{"compound": "ZrS3", "space_group": "#11", "measured": "optical gap = 2.08 eV (ZrSe3 type, single crystal, indirect exciton gap, E perpendicular to b, optical absorption)", "method": "rev-vdW-DF2", "theoretical bandgap energy [eV]": 1.04}
{"compound": "Ag2HgGeSe2Te2", "space_group": "Fmm2", "system": "(110) surface, 6.1 Å film", "method": "DFT (PBEsol)", "remark": "doubtful: the cells may differ in a second way, such as a distortion that only some of them made, so their differences needn't come from the stated change", "theoretical bandgap energy [eV]": 0.94}